Calculated properties

m-ZrO2, Sc-H pair (Sc_Zr–H_i), C1 geometry, q = 0 by PBEsol at r2SCAN's lattice -> bond length H-O (at the defect) 1.006 Å, distance H···O (to the nearest acceptor that the defect's H faces) 1.753 Å
O1 Zn1, Sn-H pair (Sn_Zn–H_i), Cs-symmetric defect, net charge +1 by r²SCAN -> bond length H-O (at the defect) 0.974 Å, distance H···O (to the nearest acceptor that the defect's H faces) 2.091 Å, net spin moment 0 μB
monoclinic Ga2O3, H-O pair (H_i–O_i), charge state -1, C1 symmetry, close to Cs by RPBE at r2SCAN's lattice -> bond length H-O (at the defect) 0.999 Å, distance H···O (to the nearest acceptor that the defect's H faces) 1.34 Å
polar orthorhombic HfO2 in Pca21, Si-H pair (Si_Hf–H_i), C1 geometry, q = +1 by HSE06 at r2SCAN's lattice -> bond length H-O (at the defect) 0.974 Å, distance H···O (to the nearest acceptor that the defect's H faces) 1.831 Å, mean distance from Si to 5 O neighbours (for the defect's Si) 1.817 Å
anatase TiO2 in I41/amd, interstitial H, charge +1, Cs symmetry by r²SCAN -> bond length H-O (at the defect) 0.976 Å, distance H···O (to the nearest acceptor that the defect's H faces) 2.106 Å, net spin moment 0 μB
hexagonal La2O3, H-H pair (H_i–H_i), charge +2, at a 4-fold site of O, C1 but nearly Cs symmetry by PBEsol at r2SCAN's lattice -> bond length H-O (the 2nd shortest at the defect) 1.012 Å, distance H···O (to the nearest acceptor that one of the defect's two H faces) 1.633 Å, bond length H-O (the shortest at the defect) 1.011 Å, distance H···O (to the nearest acceptor that the other of the defect's two H faces) 1.647 Å
Mg1 O1, H interstitial defect, trigonal C_3v center, charge q = +1 by PBEsol at r2SCAN's lattice -> bond length H-O (at the defect) 0.993 Å, distance H···O (to the nearest acceptor that the defect's H faces) 2.165 Å
α-quartz SiO2 in P3221, Sn on Si's site next to interstitial H, charge +1, C1 symmetry by RPBE at r2SCAN's lattice -> bond length H-O (at the defect) 0.995 Å, distance H···O (to the nearest acceptor that the defect's H faces) 2.005 Å
alpha-Al2O3, Ca-H pair (Ca_Al–H_i), C1 geometry, q = +1 by HSE06 at r2SCAN's lattice -> bond length H-O (at the defect) 0.989 Å, distance H···O (to the nearest acceptor that the defect's H faces) 1.746 Å
HfZrO4 in Pc, Al on Hf's site next to interstitial H, polar orthorhombic phase, Hf and Zr in alternate (001) planes, charge 0, C1 symmetry by PBEsol at r2SCAN's lattice -> bond length H-O (at the defect) 0.998 Å, distance H···O (to the nearest acceptor that the defect's H faces) 1.796 Å, mean distance from Al to 3 O neighbours (for the defect's Al) 1.921 Å
cubic In2O3, Al-H pair (Al_In–H_i), C1 geometry, q = +1 by PBEsol at r2SCAN's lattice -> bond length H-O (at the defect) 1.001 Å, distance H···O (to the nearest acceptor that the defect's H faces) 1.809 Å, mean distance from Al to 2 O neighbours (for the defect's Al) 1.935 Å
Ga1 In1 O4 Zn1 in P2/m, H-O pair (H_i–O_i), Ga and Zn arranged in rows, defect of C1 symmetry in the +1 charge state by r²SCAN -> bond length H-O (at the defect) 0.990 Å, distance H···O (to the nearest acceptor that the defect's H faces) 1.744 Å, bond length O-O (at the defect) 1.449 Å, net spin moment 0 μB